gaseous GeCl2(OtBu), name: (tert-butoxo)dichlorogermanium
functional: binary-encounter-Bethe (BEB) theory on Hartree-Fock orbitals with an ωB97M-V threshold
remark: this method missed its lab check
maximum total electron-impact ionization cross section: 20.2 Å²

free-standing (101) slab of tetragonal (P42/nmc) ZrO2 with 6 cation layers, indexed on a 3.6 × 3.6 × 5.2 Å cell, with 2 H2O taken up on each face, doped with 1 Al for Zr and 1 interstitial H per 45 Å² cell, dopants in the outermost cation layer
functional: one-shot HSE06 on r2SCAN+rVV10 orbitals and geometries
remark: not checked against measurements; sensitive to the arrangement of H; the k-mesh can miss a band edge
ionization energy of the surface near the dopants: 7.72 eV
ionization energy at the surface far from the dopants: 7.43 eV
surface electron affinity on the side of the slab closer to the dopants: 2.07 eV
electron affinity (EA) at the face farther from the dopants: 1.79 eV
calculated bandgap (counting any surface states): 5.64 eV

α-cristobalite SiO2(101) with 4.9 single silanols per nm², reaction O-H* + Mg(EtCp)2 → O-Mg(EtCp)* + EtCpH (first ligand exchange), 1.63 nm² cell
functional: HSE06-D3(BJ)//r2SCAN+rVV10 with a ωB97M-V cluster correction
remark: not checked against measurements
reaction energy with reactants and products at infinite separation: -0.40 eV
E(adsorbed products before desorption) − E(separated reactants): -1.54 eV
desorption energy E_des of the gaseous product: 1.13 eV

CuI in F-43m, (111)[1-10] shear loading, all other σij = 0
functional: PBEsol
remark: the same calculation in r2SCAN missed its lab check; another distortion may set in much earlier
τ_ideal (true shear stress, first peak): 2.78 GPa